{"compound": "PbSnTeSe", "space_group": "No. 123", "method": "DFT-PBE", "calculated band gap [eV]": 0.00}
{"compound": "BaPt2S3", "space_group": "No. 92", "system": "Ca replacing Ba, 1 in 4", "method": "HSE06@PBE", "calculated width of the largest electronic gap close to E_F [eV]": 2.039, "calculated occupied-unoccupied gap [eV]": 2.039}
{"compound": "Mn3Cu2AuSn2", "space_group": "No. 6", "method": "AM05", "remark": "doubtful: it includes the strain energy of another functional's geometry", "ΔE_mix vs. Amm2 Mn3Cu3Sn2 and Amm2 Mn3Au3Sn2 [meV atom⁻¹]": -2.072}
{"compound": "ordered GaP0.8As0.2", "space_group": "No. 8", "system": "Sn replacing Ga (site 2 of 5), 1 in 15", "method": "DFT-PBEsol", "lattice constant a [Å]": 12.92, "b lattice parameter [Å]": 3.909, "unit-cell parameter c [Å]": 9.531, "mean dopant–neighbour distance over the 4 closest atoms [Å]": 2.539, "change in average atomic volume [%]": 1.992}